DFT results

ordered TiSe0.5Te1.5 (space group P3m1, No. 156), with the lattice vectors of Mo2SeTe3; DFT (PBE); average DOS within approximately ±0.2 eV of the Fermi level: 0.697 states/eV per atom
V2La2O9 (space group C2/m, No. 12); DFT (PBE); average volume per atom: 13.7 A^3/atom
FeTlO3 (space group R-3c, No. 167); DFT (PBE); average DOS within approximately ±0.4 eV of the Fermi level: 0.537 states/eV per atom; spin polarization P close to the Fermi level: -47.45 %; max. atomic spin moment ms: 2.791 μ_B
Cu3Fe5 (space group I4/mmm, No. 139); MACE-MPA-0 (machine-learned potential); elastic stiffness constant C44: 102.6 GPa; Voigt-Reuss-Hill Poisson ratio ν_VRH: 0.338; longitudinal sound velocity vl (polycrystalline): 5.353 km s⁻¹; isotropic aggregate VS: 2.651 km s⁻¹; θD from the mean sound velocity: 387.4 K